| Compound | Symmetry | System | Method | Remark | Result |
|---|---|---|---|---|---|
| tetragonal Cd₅Fe₈Ga₆Mn₂S₂₈ | I-42m | - | r2SCAN meta-GGA | - | G 19 GPa; Young's modulus E 50 GPa |
| hexagonal CuO₂Sr | P6/mmm | - | r2SCAN+U | the magnetic order is undecided | maximum atomic magnetic moment μ_max 0.55 Bohr magnetons; magnetic polarization J 0.00 T; lowest energy among non-FM spin configurations, referenced to FM -99.1 meV per magnetic atom |
| LaTh2Os2Ga2 | Immm | - | r2SCAN meta-GGA | - | V/N 23.3 A^3/atom |
| tetragonal CoCuFeN₄NiSr₂ | P4mm | - | r2SCAN meta-GGA | - | V/N 13.9 A^3/atom |
| rhombohedral Mg₂MnO₆Sn | R3 | - | r2SCAN+U+rVV10 | - | magnetization M 0.30 μB per atom |
| monoclinic Al₂Ge₂O₇ | P2/m | - | r2SCAN meta-GGA | - | ΔHf -2.48 eV per atom |
| orthorhombic CdFr₄Po₄Sr | I222 | (110)-oriented surface | r2SCAN+rVV10 | - | surface energy γ 0.22 J/m² |
| Li4IrO4 | P2/c | - | r2SCAN meta-GGA | - | mass per unit volume 5.30 g/cc; decomposition energy (negative if stable) 121 meV per atom; E_coh per atom 4.34 eV per atom |
| tetragonal C₄CaMn₄ | I4/m | - | r2SCAN meta-GGA | - | V/N 10.7 A^3/atom |
| SrCaSc2O5 | P21/m | - | r2SCAN meta-GGA | - | V/N 13.0 A^3/atom |
| orthorhombic Sn₂V | Fddd | - | DFT (PBEsol) | - | mass per unit volume 8.13 g/cc; decomposition energy (negative if stable) -57 meV per atom; Fermi-level density of states 0.71 per eV per atom |
| tetragonal BaCrH₇Ru | P4₂/mmc | - | r2SCAN meta-GGA | - | G 17 GPa; Young's modulus E 45 GPa |
| tetragonal Co₂CuGa₄ | P4/mmm | - | r2SCAN meta-GGA | not an altermagnet | current spin polarization along the optimal direction 0.00 %; maximum altermagnetic spin splitting 0.00 eV; average altermagnetic spin splitting 0.000 eV |
| tetragonal ordered Mg₀.₂₅Zn₀.₇₅S | P-4m2 | - | r2SCAN meta-GGA | - | V/N 20.3 A^3/atom |
| Cs2SiSb2 | Ibam | - | r2SCAN meta-GGA | - | ΔHf -0.46 eV per atom |
| monoclinic GeMo₉ | C2/m | - | DFT (PBEsol) | - | ΔHf -0.03 eV per atom |
| tetragonal FeSn₄ | P4/mmm | - | r2SCAN meta-GGA | - | V/N 24.2 A^3/atom |
| CaNiScO4 | P21/c | - | r2SCAN+U | - | calculated VBM–CBM gap 1.21 eV |
| OsSe6 | P21/c | - | r2SCAN+rVV10 | - | magnetization M 0.00 μB per atom |
| rhombohedral BrGdH | R3m | - | HSE06 hybrid DFT | - | calculated VBM–CBM gap 0.00 eV |
| tetragonal FeTe₂Tl | I-42d | - | r2SCAN+rVV10 | - | maximum atomic magnetic moment μ_max 3.37 Bohr magnetons; magnetic polarization J 0.00 T; lowest energy among non-FM spin configurations, referenced to FM -306 meV per magnetic atom |
| tetragonal BeO₉V₄ | P4/n | - | HSE06 hybrid DFT | - | average altermagnetic spin splitting (HSE06) 0.049 eV |
| trigonal HSQ | P321 | - | HSE06 hybrid DFT | - | calculated direct band gap 8.58 eV |
| monoclinic As₂NiS₄ | C2/m | - | r2SCAN+rVV10 | - | mass per unit volume 3.75 g/cc; E_coh per atom 3.58 eV per atom |